Computed values

| Compound | Symmetry | Functional | Average volume per atom [Å³/atom] |
|---|---|---|---|
| CdGa₂S₃Se | P1 | SevenNet-l3i5 (machine-learned potential) | 25 |
| Zn6Ag2B | Fm-3m | PBEsol | 14 |
| SrLaAgGe | F4̄3m | MACE-MPA-0 (machine-learned potential) | 28 |
| Mg₄CdTe₅ | R3m | TM | 33 |